Simulation summary

When PdYAs [P63mc] is calculated with DFT (r2SCAN), the density of states within about 0.2 eV of the Fermi level is 0.366 states/eV per atom.
We ran hybrid DFT (HSE06) on a (001) slab of Ag3Te2 [P-421m] (10.2 Å film) and found that its work function is 5.37 eV.
We ran MACE-MPA-0 (machine-learned potential) on a (0001) slab of Co3Mn [R-3m] (15.8 Å film) and found that its surface energy is 2.06 J/m².
We ran HSE12s on InGaBi2 [C2/m] and found that its calculated band gap is 0.00 eV.